First-principles data

When crystalline InP (F-43m) containing 6.25 Mg_In impurities per hundred In sites (1.2×10²¹ cm⁻³) (periodic array of neutral dopants, at the undoped r2SCAN+rVV10 lattice, no spin-orbit coupling) is calculated with r2SCAN meta-GGA (remark: the same calculation in HSE06 missed its lab check), the rise of the absorption edge (undoped host with as many holes in rigid bands) is 0.519 eV, the optical effective mass (undoped host with as many holes in rigid bands) is 0.540 m_e and the unscreened plasma energy (undoped host with as many holes in rigid bands) is 1.77 eV.
We ran PBE0-D3(BJ)//ωB97X-D3(BJ) on the gas-phase dissociative ionization e⁻ + PdCp(NH2) → PdCp⁺ + NH2 + 2 e⁻ (remark: not checked against measurements) and found that its thermochemical threshold energy at 0 K is 9.06 eV.
When an O atom (of a hydroxyl; neighbours In at 2.13 Å (which has 5 O), In at 2.16 Å (6 O); H at 0.973 Å; 0.97 Å from the defect) at interstitial H (charge +1; as a hydroxyl; nearest metals In at 2.6 Å, In at 2.7 Å, Ga at 2.9 Å, In at 3.0 Å and Ga at 3.1 Å) in amorphous In-Ga-Zn oxide (In:Ga:Zn = 3:1:2) is calculated with r2SCAN ΔSCF (remark: a learned potential made the glass; without the cell's charged background, about 0.2 eV higher per unit of positive charge), the core-level O 1s binding-energy shift (relative to its element's mean in the defect-free film) is 1.82 eV.
We ran rev-vdW-DF2 + harmonic transition-state theory on inward transport of carbon atoms at the (10-10)-oriented ruthenium surface (1.4 C atoms/nm², from its most stable site up to 2.15 Å deep to that 2.15 to 4.3 Å deep) and found that its log10 of the rate constant in s⁻¹ (200 °C) is -10.1, its log10 of the rate constant in s⁻¹ (300 °C) is -6.1 and its log10 of the rate constant in s⁻¹ (400 °C) is -3.3.
When Si at the Mo(110)/β-Si3N4(0001) coincidence interface (one solute atom per 1.05 nm², matched at 15:2 surface cells, rotated by 19.5°, Si3N4 strained by 3.6% and 1.5%) is calculated with DFT (PBEsol) (remark: the same calculation in r2SCAN missed its lab check; an idealized interface, with no sites tried inside the Si3N4; the fracture surfaces are metastable), the Rice-Wang change in the work of separation per solute atom (negative if embrittling) (solute on the Mo fracture surface) is -0.59 eV.
We ran scalar-relativistic CCSD(T) on an isolated pair of neutral O and Te atoms (lowest electronic state found, relative to the separate atoms) (remark: not checked against measurements) and found that its interaction energy (1.1 Å apart) is 39.90 eV, its interaction energy (1.2 Å apart) is 21.38 eV, its interaction energy (1.3 Å apart) is 10.02 eV, its interaction energy (1.4 Å apart) is 3.255 eV, its interaction energy (1.5 Å apart) is -0.624 eV and its interaction energy (1.6 Å apart) is -2.709 eV.
We ran one-shot HSE06 on r2SCAN+rVV10 orbitals and geometries on I41/amd TiO2 (anatase) as a freestanding (112) slab 8 cation layers thick (bare) (remark: not checked against measurements; one-shot gaps come out too wide in this compound; the k-mesh can miss a band edge) and found that its electron affinity (from the bulk band edge, mean of both faces) is 4.80 eV.
We ran r2SCAN + transition-state theory with a kT/h prefactor on a germanium dangling bond back-bonded to three oxygen atoms near the interface of GeO2 with Ge(001) (3.7 Å into the amorphous GeO2 from interface 2, total charge +1, reaction: Ge-H + H on an anion → bare Ge + H2) (remark: one path at one site in one model; not checked against measurements) and found that its log10 of the zero-point-corrected forward rate per second (at 125 °C) is -2.6 and its log10 of the zero-point-corrected forward rate per second (at 400 °C) is 3.9.
When F on O's site next to a vacancy of N in Si2N2O (Cmc21) (charge +1, spin 1/2, about C1 symmetry, nucleus: Si with 1 O at 1.60 Å and 2 N at 1.70 to 1.73 Å, 3.2 Å from the atom with the most spin) is calculated with HSE06 hybrid DFT (remark: this charge is never the stable one; the isotropic part lacks core polarization), the principal ²⁹Si hyperfine value (smallest in size) is -324 MHz, the principal ²⁹Si hyperfine value (middle in size) is -325 MHz and the principal ²⁹Si hyperfine value (largest in size) is -410 MHz.
When 1,2,4-triazole adsorbed on amorphous SiO2 with 4.1 F per nm² (coverage 0.69 per nm², intact) is calculated with r2SCAN+rVV10 (remark: one small patch, and a learned potential made the glass; the surface is metastable, as it has a lower form), the shortest bond from adsorbate N to surface Si is 2.03 Å, the largest change in C-N bond length on adsorption is -0.015 Å, the largest change in C-H bond length on adsorption is -0.003 Å and the largest change in N-N bond length on adsorption is 0.003 Å.
When CH2C(CH)NCH(ads) → CHC(CH)NCH(ads) + H(ads) on Si-terminated CoSi2(111) is calculated with optB88-vdW//rev-vdW-DF2 (remark: not checked against measurements), the reaction energy (each species adsorbed separately) is 0.46 eV.
When an I atom (in H2ISi; bonded to Si) of the adsorbed product of the step Si-H* + SiH2I2 → Si-SiH2I* + HI on (2×1)-reconstructed Si(100) surface with each dimer atom capped by one H (coverage 0.85 per nm²) is calculated with HSE06 ΔSCF on r2SCAN+rVV10 geometries (remark: its lab check passed, but had no case like this; the product may have lower forms), the core-level I 3d5/2 binding energy (from the vacuum level of the adsorbate-free surface, calibrated to one measured line) is 624.78 eV.
We ran r2SCAN meta-GGA on a MIM capacitor stack with an amorphous Al2O3 dielectric and TiN(001) electrodes (interface 1) (remark: one small model of the interface; the same calculation in HSE06 failed its lab check) and found that its electron barrier from the Fermi level to the oxide's CBM is 0.31 eV.
We ran HISS on interstitial H near the interface of amorphous Al2O3 on amorphous In3GaZn2O8 (5.8 Å into the amorphous Al2O3 from interface 1, bonded to 1 O at charge +1, bonded to 2 Al at charge -1) (remark: one site in one model; its depth differs with its charge; the same calculation in HSE06 missed its lab check) and found that its effective correlation energy U (charge 0) is -3.35 eV.
We ran transition-state theory on ωB97M-V//r2SCAN+rVV10 with a CCSD(T) cluster correction on the reaction SiH4(g) + H* → SiH3* + H2(g) (exchange with a surface group; the two bonds swap partners) at a surface Ge atom next to Si on Si(001)-2x1:H (2.36 nm² cell) (remark: not checked against measurements) and found that its log10 of the rate of crossing the barrier in s⁻¹ (from the gas at 1 Torr, per free site, 400 °C) is -15.2, its log10 of the rate of crossing the barrier in s⁻¹ (from the gas at 1 Torr, per free site, 600 °C) is -10.8, its log10 of the rate of crossing the barrier in s⁻¹ (from the gas at 1 Torr, per free site, 800 °C) is -8.0, its log10 of the rate of crossing the barrier in s⁻¹ (from the gas at 1 Torr, per free site, 1000 °C) is -6.1 and its log10 of the rate constant of crossing the barrier in s⁻¹ (from the adsorbed state, 400 °C) is -8.0.
When the elementary step CH3CCH* → CH3CC* + H* on the Ru/Si-terminated (110) surface of RuSi in the CsCl structure type is calculated with r2SCAN+rVV10//rev-vdW-DF2 (remark: not checked against measurements), the reaction energy (each species adsorbed separately) is 0.22 eV.
When CHNH2* dissociation to CNH2* + H* over ε-TaN(10-11) with N termination is calculated with harmonic transition-state theory on optB88-vdW//rev-vdW-DF2 (remark: the same calculation in rev-vdW-DF2 missed its lab check on barriers), the log10 of the forward rate constant in s⁻¹ (200 °C) is 4.0, the log10 of the forward rate constant in s⁻¹ (300 °C) is 5.6, the log10 of the forward rate constant in s⁻¹ (400 °C) is 6.7 and the log10 of the backward rate constant in s⁻¹ (300 °C, per site at unit coverages) is 2.1.
We ran r2SCAN on r2SCAN+rVV10 geometries on the reaction Ti-O + H2O → Ti-OH + H-O of one molecule with one Ti-O bond in SrTiO3 with an amorphous structure (at the bond with the lowest transition state found) (remark: barely checked against measurements; a learned potential made the glass; probably about 0.2 eV too low, to judge by coupled cluster on molecules; the search is unsure in glasses with a metal; the molecule may have easier ways to react; the attacked bond doesn't fully break; a higher saddle may lie on the way; includes the molecule's move from another atom, where it may react more easily) and found that its activation barrier (from the molecule's lowest state beside the bond) is 0.29 eV.
When an In atom (bonded to 6 O; 3.65 Å from the defect) at an O vacancy holding one H (charge +1; as H on metal; the missing O was bonded to 4 In; nearest metals In at 2.0 Å, In at 2.3 Å, In at 2.6 Å, In at 2.7 Å and Ga at 3.4 Å) in In-Ga-Zn oxide (amorphous, 10:1:1 metal atomic ratio) is calculated with r2SCAN meta-GGA (remark: not checked against measurements; a learned potential made the glass; without the cell's charged background, about 0.2 eV higher per unit of positive charge; with the core hole its sign may differ), the initial-state In 1s binding-energy shift (relative to its element's mean in the defect-free film) is -0.03 eV and the initial-state In 1s binding-energy shift (relative to the same atom without the defect) is 0.01 eV.
When an In atom (bonded to 5 O; 3.45 Å from the defect) at an O vacancy (charge 0; the missing O was bonded to 2 Ga and 1 Zn; nearest metals Ga at 1.4 Å, Ga at 1.5 Å, Zn at 2.8 Å, In at 2.9 Å and In at 3.4 Å) in glassy InGaZnO4 is calculated with LAK on r2SCAN geometries (remark: such values missed their lab check, which had only other elements; a learned potential made the glass; includes a lasting rearrangement of the glass), the quadrupole coupling C_Q of ¹¹⁵In is -129 MHz.
When tricarbonyl(trimethylenemethane)ruthenium adsorbed on a full inhibitor layer of thiophene (bound by thiophene → C4H3S* + ½ H2; 3.9 per nm²), less one molecule per cell, on TiN (100), bare (1.78 nm² cell) is calculated with r2SCAN+rVV10 (remark: not checked against measurements), the molecular adsorption energy (negative if bound) is -1.24 eV.
When an O atom (bonded to 3 Ga and 1 Zn; 2.61 Å from the defect) at an O vacancy (charge +2; the missing O was bonded to 2 Ga and 2 Zn; nearest metals Ga at 2.2 Å, Ga at 2.4 Å, Zn at 2.5 Å, Zn at 2.7 Å and Ga at 3.0 Å) in amorphous Ga-Zn oxide (Ga:Zn = 5:1) is calculated with LAK on r2SCAN geometries (remark: such values missed their lab check; a learned potential made the glass; includes a lasting rearrangement of the glass; the sign means little, as η is near 1), the quadrupole coupling C_Q of ¹⁷O is 4.34 MHz.
When the gas-phase dissociation GaMe2I⁻ → GaMe2 + I⁻ is calculated with ωB97M-V//ωB97X-D3(BJ) (remark: not checked against measurements), the dissociation energy at 0 K is 1.07 eV.
When ferroelectric orthorhombic (Pca2_1) ZrO2 with 3.12% uncompensated oxygen vacancies (per O site) ((001) film at -2% biaxial strain, Zr32O62 cell) is calculated with r2SCAN+rVV10, the mean Born effective charge of Zr is 5.30 e and the mean Born effective charge of O is -2.73 e.
We ran a mean-field microkinetic model on RPBE//rev-vdW-DF2 (worse than guessing on published processes) on thermal ALD of Mo3Si on Si-terminated Mo3Si(110) from Mo((CH3)3CN)2(N(CH3)2)2, then Si3H8 (doses: 10 Pa for 2 s then 100 Pa for 10 s, with 5 s purges) (remark: this model missed its lab check; growth from the precursor alone may be false; the model has no sink for the precursor's carbon, so any that stays limits growth; saturation is unsure, as dense layers rebuild the surface; no growth of Mo3Si; that may be false, as this functional puts deposition too far uphill) and found that its net Mo growth per cycle (100 °C) is 0.00 atoms/nm², its net Si growth per cycle (100 °C) is 0.00 atoms/nm², its net Mo growth per cycle (200 °C) is 0.00 atoms/nm², its net Si growth per cycle (200 °C) is 0.00 atoms/nm², its net Mo growth per cycle (300 °C) is 0.00 atoms/nm² and its net Si growth per cycle (300 °C) is 0.00 atoms/nm².
We ran HSE06 (partly with r2SCAN force constants) + T-matrix and Boltzmann transport on C on Be's site in wurtzite BeO (P63mc) (charge +2, no free-carrier scattering, 1e20 defects/cm³, averaged over directions) (remark: the same calculation in r2SCAN missed its lab check on dopants that give free carriers; the defect's scattering is probably a little low) and found that its lattice thermal conductivity at 300 K (with only the defect's force-constant change) is 191 W/(m K).
When a surface Si atom (bonded to 4 Ni and Si, and to Cl of the adsorbate; 0.1 Å below the adsorbate-free surface's top heavy atom) beside intact adsorbed SiMeCl3 on clean NiSi(010) slab (Miller indices referred to the Pnma cell with b shortest) (coverage 0.89 per nm²) is calculated with RPBE ΔSCF on r2SCAN+rVV10 geometries (remark: its lab check passed, but had no case like this; the thin slab distorts; the surface is metastable, as it has a lower form; at best metastable, as a reacted form is lower), the core-level Si 2p3/2 binding energy (from the Fermi level, calibrated to one measured line) is 99.99 eV and the core-level Si 2p3/2 binding-energy shift (relative to the substrate's own line) is 0.31 eV.
When H2 adsorbed on a full inhibitor layer of (dimethylamino)trimethylsilane (bound by SiMe3(NMe2) + H* → SiC3H9* + C2H7N; 2.0 per nm²) on beta-Si3N4 (0001) with 6.0 OH and 6.0 NH groups per nm² (1.50 nm² cell) is calculated with r2SCAN+rVV10 (remark: the slab has a lower form), the shortest distance from the molecule's H to the surface's H is 2.62 Å and the net Bader charge of the adsorbed molecule is 0.00 e.
We ran ωB97M-V//ωB97X-D3(BJ) on gaseous Mg(CF3)2 (name: bis(trifluoromethyl)magnesium) and found that its F 2p share of the orbital emptied by vertical ionization is 39 %, its C 2p share of the orbital emptied by vertical ionization is 31 %, its C 2s share of the orbital emptied by vertical ionization is 22 %, its share of the orbital emptied by vertical ionization that lies outside the free atoms' occupied shells is 8 % and its root-mean-square radius of the orbital emptied by vertical ionization is 2.4 Å.
We ran r2SCAN on PBEsol geometries on randomly placed interstitial O atoms in CuAl2 (I4/mcm) (11.9 per 100 lattice sites) (remark: a cell changed shape, which a film might not allow) and found that its density of states at the Fermi level is 0.27 states/(eV atom).
When gaseous RhF(OH)⁺ (cation of: fluoro(hydroxo)rhodium) is calculated with ωB97M-V//ωB97X-D3(BJ), the ground-state spin multiplicity is 3.
We ran HSE06 on r2SCAN geometries on an O atom (bonded to 1 In and 3 Zn at 1.97 to 2.17 Å) in In-Ga-Zn oxide (amorphous, 1:1:4 metal atomic ratio) (defect-free, quenched sample 2) (remark: such values missed their lab check; a learned potential made the glass) and found that its quadrupole coupling C_Q of ¹⁷O is -1.17 MHz.